r2SCAN+rVV10 gives the reaction Ge-Se + CH3OH → Ge-OCH3 + H-Se of one molecule with one Ge-Se bond in glassy GeSe (at one 2.41 Å bond picked for a low transition state and for a low product, with the attacked Ge bonded to 1 Se and 3 Ge, and the leaving Se to 2 Ge at an angle of 113° to the bond, at the transition state) (remark: a learned potential made the glass; the attacked bond doesn't fully break) a net Bader charge of the germanium atom under attack of 0.74 e, a q_Bader(leaving Se) of -0.42 e, a Bader charge of the oxygen from the molecule of -1.16 e and a net Bader charge on the transferring H of 0.19 e.